compound; symmetry; case; functional; result
La3Cu; Imm2, orthorhombic; -; r2SCAN+SOC; "density of states within about 0.2 eV of the Fermi level 1.072 states/eV per atom; mean Fermi velocity 2.674 10⁵ m/s"
In2GaSb3 (001) surface; C2/m, monoclinic; slab thickness = 16.8 Å; r²SCAN; density of states within about 0.2 eV of the Fermi level 0.448 states/eV per atom
Ba2LaAu (110) surface; P4mm, tetragonal; slab thickness = 13.8 Å; r2SCAN+rVV10; density of states within about 0.2 eV of the Fermi level 1.353 states/eV per atom
TiAuAl; -; film with its surfaces parallel to the (11-20) planes, ~9 Å thick; HSE06; density of states within about 0.2 eV of the Fermi level 0.677 states/eV per atom
HgBi2; P-3m1, trigonal; -; r²SCAN; density of states within about 0.2 eV of the Fermi level 0.253 states/eV per atom
MgNb2Ir3; P4/mmm, tetragonal; -; HSE03; density of states within about 0.2 eV of the Fermi level 0.663 states/eV per atom
IrAl3 (010) surface; Cmcm, orthorhombic; slab thickness = 9.5 Å; LDA; density of states within about 0.2 eV of the Fermi level 0.480 states/eV per atom
TiTaMoIr; F-43m, cubic; -; PBEsol; "density of states within about 0.2 eV of the Fermi level 0.302 states/eV per atom; mean Fermi velocity 4.825 10⁵ m/s; shear modulus (Hill average) 122.7 GPa; Young's modulus (Hill average) 317.0 GPa; elastic constant C11 467.8 GPa; elastic constant C12 146.5 GPa"
LaFe2PN (100) surface; Cmcm, orthorhombic; slab thickness = 7.5 Å; AM05; density of states within about 0.2 eV of the Fermi level 0.953 states/eV per atom
NiCu2Sn4 (0001) surface; R-3m, rhombohedral; slab thickness = 8.8 Å; r²SCAN; density of states within about 0.2 eV of the Fermi level 0.626 states/eV per atom
In2AuCoSb2 (11-20) surface; R-3m, rhombohedral; slab thickness = 6.7 Å; HSE06; density of states within about 0.2 eV of the Fermi level 0.316 states/eV per atom
YScMn2CSi2 (010) surface; Cm, monoclinic; slab thickness = 9.2 Å; HSE06; "density of states within about 0.2 eV of the Fermi level 0.407 states/eV per atom; spin polarisation near the Fermi level 24.13 %; largest spin moment on one atom 3.289 μB"
V4Ni2P3 (010) surface; Amm2, orthorhombic; slab thickness = 15.7 Å; PBEsol; density of states within about 0.2 eV of the Fermi level 0.856 states/eV per atom
Pd2Ag2Al; I4/mmm, tetragonal; -; MS0; density of states within about 0.2 eV of the Fermi level 0.257 states/eV per atom
CaMgAuAl; C2/m, monoclinic; -; HSE12s; density of states within about 0.2 eV of the Fermi level 0.373 states/eV per atom
NbWO4 (110) surface; I41md, tetragonal; slab thickness = 7.3 Å; HISS; density of states within about 0.2 eV of the Fermi level 0.146 states/eV per atom
La3PtTe2; I4/mmm; (100) surface, 8.9 Å film; PBEsol; density of states within about 0.2 eV of the Fermi level 0.915 states/eV per atom
MnFe3Ni (11-20) surface; R3m, rhombohedral; slab thickness = 4.8 Å; r²SCAN; "density of states within about 0.2 eV of the Fermi level 0.779 states/eV per atom; spin polarisation near the Fermi level -48.84 %; largest spin moment on one atom 3.789 μB"
Pd3CuGa2; Ibam; (010) surface, 6.6 Å film; HSE12s; density of states within about 0.2 eV of the Fermi level 0.230 states/eV per atom
Ti2VSn (110) surface; P4/mmm, tetragonal; slab thickness = 7.0 Å; r²SCAN; density of states within about 0.2 eV of the Fermi level 1.144 states/eV per atom
SrCaNi3 (11-20) surface; P3m1, trigonal; slab thickness = 8.0 Å; PBEsol; density of states within about 0.2 eV of the Fermi level 1.165 states/eV per atom
BaIr; P63/mmc, hexagonal; -; PBEsol; density of states within about 0.2 eV of the Fermi level 1.405 states/eV per atom
VMo2 (001) surface; Cmcm, orthorhombic; slab thickness = 13.0 Å; HSE06; density of states within about 0.2 eV of the Fermi level 0.619 states/eV per atom
Hf5MoN6; P-62m; (10-10) surface, 4.6 Å film; r²SCAN; density of states within about 0.2 eV of the Fermi level 0.652 states/eV per atom